tungsten oxide WO$_2$ (space group P4$_2$/mnm) by r²SCAN+U => formation energy -1.99 eV per atom; vs measured: WO2 (P21/c): formation enthalpy -570 kJ/mol (298 K)